We ran DFT-PBEsol on monoclinic Hg$_4$Zn$_2$Se$_3$Te$_3$ (Pm, No. 6) (+2% biaxial strain in the (100) plane) and found that its lattice constant a is 7.394 Å, its lattice constant b is 4.444 Å, its lattice constant c is 10.93 Å, its density is 7.178 g/cm³, its mean distance to the nearest neighbour is 2.622 Å and its shortest distance from Zn to its first shell of neighbours is 2.477 Å.
We ran PBE+D3(BJ) on rhombohedral PbZnSiS$_4$ (R3m, No. 160) (at 6 GPa) and found that its lattice constant a is 3.435 Å, its lattice constant c is 39.93 Å, its density is 5.237 g/cm³, its mean distance to the nearest neighbour is 2.378 Å, its shortest distance from Pb to its first shell of neighbours is 2.602 Å and its longest distance from Pb to its first shell of neighbours is 2.602 Å.
We ran DFT-PBE on tetragonal La$_2$ScAlO$_6$ (P4/mmm, No. 123) (at 6 GPa) and found that its lattice constant a is 5.483 Å, its lattice constant c is 3.945 Å, its density is 6.242 g/cm³, its mean distance to the nearest neighbour is 2.065 Å, its shortest distance from La to its first shell of neighbours is 2.741 Å and its longest distance from La to its first shell of neighbours is 2.767 Å.
When orthorhombic ordered W$_{0.75}$Mo$_{0.25}$Se$_2$ (Pmm2, No. 25) is calculated with PBE+D3(BJ), the lattice constant a is 3.277 Å, the lattice constant b is 12.76 Å, the lattice constant c is 5.677 Å, the density is 8.950 g/cm³, the mean distance to the nearest neighbour is 2.531 Å and the shortest distance from Mo to its first shell of neighbours is 2.527 Å.